Simulation summary

hexagonal GaAu$_{2}$Sr (P6$_{3}$/mmc), substitutional Pt on the Au site, 1 in 16 by HSE06 → energy of substitution -0.79 eV